Task: estimate the rev-vdW-DF2 result for further Al atom added to Mo(321) with an existing Al coverage of 5.4 atoms nm⁻² (surface cell area 1.11 nm²).
Answer: shortest bond from adsorbate Al to surface Mo 2.58 Å and shortest bond from adsorbate Al to surface Al 2.75 Å